First-principles data

compound	space group	system	method	result	expt.
pyrochlore Y2Hf2O7	Fd-3m	-	DFT-HSE06	calculated min. direct gap 4.77 eV; calculated E_g^SOC 4.69 eV	-
KGaTe2	I4/mcm	-	DFT-HSE06	calculated VBM–CBM gap 1.44 eV	-
Li6InN3	P-1	-	r2SCANh	ΔH_f -0.42 eV atom⁻¹	-
Ni2YbAs2	P4/nmm	-	DFT-r2SCAN	B_0 121 GPa	-
ordered In0.5Al0.5P	Pna2_1	(210) facet	DFT-r2SCAN	specific surface energy 0.79 J/m²	-
TiB2 (titanium diboride)	P-3m1	(0001) facet	DFT-r2SCAN	work function 6.13 eV	TiB2 (P6/mmm): work function 4.1 eV (298 K)
Rb2Ba4Mn5TeO18	R-3m	-	r2SCAN+U	B_0 103 GPa	-
Hf11N15	C2/m	(10-1) facet	DFT-r2SCAN	work function 5.86 eV	-
rocksalt zinc oxide	Fm-3m	-	the study of doping limits (r2SCAN, against HSE06's band edges)	n-type doping limit below the CBM -0.46 eV; Fermi-level limit for hole doping, measured upward from the top of the valence band 0.72 eV; minimum of the electron and hole doping limits -0.46 eV	-
CoFe7N2	Fm-3m	-	DFT-r2SCAN	volume per atom 10.9 Å3/atom	-
Pd20Mg3Si6	F-43m	-	DFT-r2SCAN	net magnetic moment μ 0.00 μB/atom	-
Nb8InLu7O31	P1	-	DFT-r2SCAN	ΔH_f -3.26 eV atom⁻¹	-
NbTlK3O3F3	I4mm	-	DD-r2SCANH with spin-orbit coupling	calculated VBM–CBM gap 4.37 eV	-
InMg4SbTe4	Cmc2_1	-	DFT-HSE06	net magnetic moment μ 0.00 μB/atom	-
stannite-type SnHgCu2S4	-	-	r2SCAN+rVV10	net magnetic moment μ 0.00 μB/atom	-
NiZrSc	P4/mbm	compare: structure	LDA against the same structure relaxed again	LDA energy relative to the lower-energy structure reported for its trial 64 meV atom⁻¹	-
Ac2MgGeO6	R-3	(02-21) surface	DFT-r2SCAN	specific surface energy 1.46 J/m²	-
AlBeAgTe3	P2_1	-	DFT-HSE06	calculated min. direct gap 2.76 eV	-
W12Y5NaO32	P2/m	(001) facet	DFT-r2SCAN	ionization potential 3.40 eV	-
BeFeSi	I4mm	-	RPA on RPBE's orbitals, for r2SCAN's lowest face	surface energy γ (RPA) 2.23 J/m²	-
B2CS	I-42d	-	evGW0	calculated VBM–CBM gap 2.58 eV	-
Cu2BiO3	P2_1/m	-	r2SCAN+U+rVV10	largest atomic magnetic moment 0.65 μ_B; volume magnetization μ_0M 0.00 T; energetic preference for ferromagnetism over the lowest-lying alternative ordering -2 meV per magnetic atom	-
ScBaGe	P4/nmm	-	DFT-r2SCAN	B_0 38 GPa	-
Sr2Ta2O7 (strontium pyrotantalate)	Cmc2_1	-	r2SCAN+rVV10	density ρ 7.08 g/cm3; formation energy ΔE_cp relative to the most competing phases -3 meV atom⁻¹; crystal binding energy relative to isolated atoms 7.03 eV atom⁻¹	-